Simulation summary

Compound, Symmetry, Functional, Result
AgSiF5, C2/c, r2SCAN, electronic permittivity 2.06; ionic permittivity 3.67; refractive index 1.44; birefringence 0.031; reflectance below the gap 0.032; electronic polarisability 6.06 Å³ per formula unit
SiBPN4, No. 146, r2SCAN, electronic permittivity 3.56; ionic permittivity 2.83; refractive index 1.89; birefringence 0.017; reflectance below the gap 0.094; electronic polarisability 9.01 Å³ per formula unit
La6Al2SiS14, No. 143, r2SCAN, electronic permittivity 6.17; ionic permittivity 10.2; refractive index 2.48; birefringence 0.053; reflectance below the gap 0.181; electronic polarisability 81.6 Å³ per formula unit
InPSeS3, No. 1, r2SCAN and r2SCAN+rVV10, electronic permittivity 5.63; ionic permittivity 3.35; refractive index 2.37; birefringence 0.105; reflectance below the gap 0.166; electronic polarisability 21.7 Å³ per formula unit
ZnAs2, I4122, HSE06, electronic permittivity 13.3; refractive index 3.64; birefringence 0.145; reflectance below the gap 0.324; electronic polarisability 12.4 Å³ per formula unit
LaTiSiO5, No. 15, r2SCAN+U and HSE06, electronic permittivity 3.70; ionic permittivity 14.0; refractive index 1.92; birefringence 0.077; reflectance below the gap 0.100; electronic polarisability 11.3 Å³ per formula unit
Al7BN8, No. 8, r2SCAN, electronic permittivity 4.34; ionic permittivity 4.97; refractive index 2.08; birefringence 0.037; reflectance below the gap 0.124; electronic polarisability 19.7 Å³ per formula unit
zinc bichromate, No. 4, HSE06, electronic permittivity 3.11; refractive index 1.76; birefringence 0.173; reflectance below the gap 0.076; electronic polarisability 15.8 Å³ per formula unit